{"compound": "PtHf10Sb5", "space_group": "C2, #5", "system": "neutral V_Hf (6-fold site), 32-atom supercell, referenced to the pure elements", "method": "HSE06", "remark": "doubtful: it includes the strain energy of another functional's geometry", "defect formation enthalpy ΔHf [eV]": 1.69}